First-principles data

K2PuBr2Cl4 in C2/m | r²SCAN+rVV10 | Pu–Cl nearest-neighbor distance: 2.59 angstrom | Pu–Br nearest-neighbor distance: 2.75 angstrom | K–Cl nearest-neighbor distance: 3.19 angstrom
Ag2CuMgF6 in P21/c | r²SCAN+U | Cu–F nearest-neighbor distance: 1.89 angstrom | Mg–F nearest-neighbor distance: 1.97 angstrom | Ag–F nearest-neighbor distance: 2.43 angstrom
Rb3BrCl2 in Immm | r²SCAN+rVV10 | Rb–Cl nearest-neighbor distance: 3.26 angstrom | Rb–Br nearest-neighbor distance: 3.33 angstrom
Sr2RhPt3As4 in P-4m2 | DFT (r2SCAN) | Pt–As nearest-neighbor distance: 2.53 angstrom | Rh–As nearest-neighbor distance: 2.55 angstrom | Sr–As nearest-neighbor distance: 3.30 angstrom
Na2Co2B12O21 in C2/c | r²SCAN+U | B–O nearest-neighbor distance: 1.34 angstrom | Co–O nearest-neighbor distance: 2.00 angstrom | Na–O nearest-neighbor distance: 2.33 angstrom
Y3ScMg12 in P4/mmm | DFT (r2SCAN) | Mg–Mg nearest-neighbor distance: 3.12 angstrom | Sc–Mg nearest-neighbor distance: 3.12 angstrom | Y–Mg nearest-neighbor distance: 3.25 angstrom
Y3PdCd3Ge2 in P-62m | DFT (r2SCAN) | Pd–Cd nearest-neighbor distance: 2.78 angstrom | Cd–Ge nearest-neighbor distance: 2.81 angstrom | Y–Pd nearest-neighbor distance: 3.00 angstrom
Li4Pa3PuS8 in R-3m | DFT (r2SCAN) | Li–S nearest-neighbor distance: 2.68 angstrom | Pa–S nearest-neighbor distance: 2.77 angstrom | Pu–S nearest-neighbor distance: 2.81 angstrom
Sr7Ag2Au2 in Imm2 | DFT (r2SCAN) | Sr–Au nearest-neighbor distance: 3.24 angstrom | Sr–Ag nearest-neighbor distance: 3.26 angstrom
CuAg7Zn4 in P-1 | DFT (r2SCAN) | Cu–Zn nearest-neighbor distance: 2.58 angstrom | Zn–Zn nearest-neighbor distance: 2.60 angstrom | Ag–Zn nearest-neighbor distance: 2.67 angstrom | Cu–Ag nearest-neighbor distance: 2.68 angstrom
Sc5ZrIn2 in Pbam | DFT (r2SCAN) | Sc–In nearest-neighbor distance: 3.18 angstrom | Sc–Zr nearest-neighbor distance: 3.18 angstrom
CePd6Bi in P4/mmm | DFT (r2SCAN) | Ce–Pd nearest-neighbor distance: 2.88 angstrom | Pd–Pd nearest-neighbor distance: 2.88 angstrom | Pd–Bi nearest-neighbor distance: 2.92 angstrom
thallium dihydrogen arsenate (TlH2AsO4) in Fdd2 | DFT (r2SCAN) | H–O nearest-neighbor distance: 1.03 angstrom | As–O nearest-neighbor distance: 1.67 angstrom | Tl–O nearest-neighbor distance: 2.84 angstrom
C6H3N3O2S in P21/c | r²SCAN+rVV10 | C–H nearest-neighbor distance: 1.08 angstrom | O–N nearest-neighbor distance: 1.23 angstrom | C–N nearest-neighbor distance: 1.34 angstrom | N–S nearest-neighbor distance: 1.61 angstrom
VPd2Pt4 in C2/m | DFT (r2SCAN) | Pd–Pt nearest-neighbor distance: 2.70 angstrom | V–Pt nearest-neighbor distance: 2.72 angstrom
sodium yttrium oxide (NaYO2) in R-3m | DFT (r2SCAN) | Y–O nearest-neighbor distance: 2.29 angstrom | Na–O nearest-neighbor distance: 2.52 angstrom